hybrid DFT (HSE06) predicts that AgPdSc$_2$ (space group P4/mmm) (remark: doubtful: it includes the strain energy of another functional's geometry) has a heat of formation of -0.67 eV atom⁻¹. DFT (r2SCAN) gives Pb$_4$SSe$_5$Sn$_4$Te$_2$ (space group Fmm2) a heat of formation of -0.49 eV atom⁻¹. BEEF-vdW predicts that Mg2Cd2Se3Te (space group R3m) (remark: doubtful: it includes the strain energy of another functional's geometry) has a heat of formation of -0.86 eV atom⁻¹. DFT (r2SCAN) predicts that WNi2 (space group Immm) has a heat of formation of -0.04 eV atom⁻¹.